- Ni3Ag2Cu3Al4 (P3m1), on the lattice of Ni3Ag2Cu3In4: vdW-DF-C09 density of electronic states g(E) within roughly 0.4 eV on either side of the Fermi level 0.455 states/eV per atom
- Ta<sub>3</sub>Nb<sub>3</sub>C<sub>2</sub>N<sub>4</sub> (Cm), -1% biaxial strain in the (001) plane: DFT (r2SCAN) density of electronic states g(E) within roughly 0.4 eV on either side of the Fermi level 0.319 states/eV per atom
- fcc Co, no spin: DFT (PBEsol) density of electronic states g(E) within roughly 0.4 eV on either side of the Fermi level 2.171 states/eV per atom
- Zr<sub>2</sub>S<sub>2</sub>TeSe (P3m1): PBE+D3(BJ) density of electronic states g(E) within roughly 0.4 eV on either side of the Fermi level 0.188 states/eV per atom
- Si<sub>2</sub>Ge<sub>2</sub>SSe<sub>7</sub> (Cm): r2SCAN+rVV10 (remark: doubtful) density of electronic states g(E) within roughly 0.4 eV on either side of the Fermi level 0.162 states/eV per atom
- TiRuO<sub>4</sub> (Pmn2<sub>1</sub>): DFT (PBE) (remark: doubtful) density of electronic states g(E) within roughly 0.4 eV on either side of the Fermi level 0.428 states/eV per atom, spin polarization near E<sub>F</sub> -12.43 %
- WMoSe<sub>2</sub>Te<sub>2</sub> (Pm), +2% uniaxial strain along [100]: TPSS density of electronic states g(E) within roughly 0.4 eV on either side of the Fermi level 0.322 states/eV per atom
- LiPb (Pmmn): DFT (r2SCAN) density of electronic states g(E) within roughly 0.4 eV on either side of the Fermi level 0.352 states/eV per atom